Calculated properties

According to r2SCAN+rVV10, KMgInAs2 (C2/m) has a Mg quadrupolar coupling magnitude of 4.11 MHz, a highest ν_NQR(Mg) of 1.16 MHz, an EFG tensor eigenvalue V_zz for In of 11.8 ×10²¹ V/m², an In-site field-gradient asymmetry parameter of 0.48, an In quadrupolar coupling magnitude of 219 MHz and a highest ν_NQR(In) of 35.9 MHz.